Compound & Space group & Theory & Remark & Formation enthalpy [eV per atom] & lab value \\
\hline
monoclinic Sc5Y2N7 & C2/m & GGA-PBEsol & - & -1.98 & - \\
Ga3InSb4 & Cm & MACE-MPA-0 (machine-learned potential) & - & -0.15 & - \\
monoclinic In3GaAlAs5 & Cm & LAK & doubtful: it includes the strain energy of another functional's geometry & -0.47 & - \\
tetragonal NaLiAg2Se2 & P4mm & DFT-LDA & - & -0.60 & - \\
tetragonal Pb2NbSnS6 & P4/mmm & MACE-MPA-0 (machine-learned potential) & - & -0.32 & - \\
In6AlSb2As5 & Cm & r2SCAN meta-GGA & - & -0.35 & - \\
cubic Eu2NiMoO6 & Fm-3m & PBE+U & - & -2.48 & - \\
trigonal NbMoS3Se & P3m1 & DFT-LDA & doubtful: it includes the strain energy of another functional's geometry & -1.05 & - \\
monoclinic As2Sb2S3Te3 & Cm & GGA-PBE & doubtful: it includes the strain energy of another functional's geometry & -0.06 & - \\
Co2GeSi & P21 & r2SCAN+rVV10 & - & -0.27 & - \\
KYHf2S6 & Amm2 & GGA-PBEsol & - & -1.54 & - \\
γ′-TiNi3 & - & PET-OMat-S (machine-learned potential) & - & -0.47 & TiNi3 (P63/mmc): formation enthalpy -140.3 kJ/mol \\
tetragonal V4SiSb2 & I4/mcm & GGA-PBE & - & -0.31 & - \\
orthorhombic WMoN2 & Pmm2 & GGA-PBE & - & -0.22 & - \\
orthorhombic MgCuF4 & Cmmm & revTPSS & doubtful: it includes the strain energy of another functional's geometry & -2.45 & - \\
tetragonal TaSbS5 & I4mm & GGA-PBE & - & -0.19 & - \\
rhombohedral Eu2Ni12Ga5 & R-3m & PBE+U & - & -0.22 & - \\
tetragonal Zr3TiO8 & I-42m & MACE-MPA-0 (machine-learned potential) & - & -3.42 & - \\
orthorhombic Ca2HfO4 & Pbam & r2SCAN meta-GGA & - & -3.60 & - \\
IrCu3 & Fm-3m & DFT-LDA & - & 0.21 & - \\
monoclinic Pb5CdS6 & C2/m & WC & doubtful: it includes the strain energy of another functional's geometry & -0.61 & - \\
monoclinic Zr6CN5 & P2/m & GGA-PBEsol & - & -1.82 & - \\
Ba3Ti2SnO9 & Cmmm & r2SCAN+D3(BJ)-ATM & - & -3.14 & - \\
hexagonal HgMg2S3 & P63mc & GGA-PBE & - & -0.98 & - \\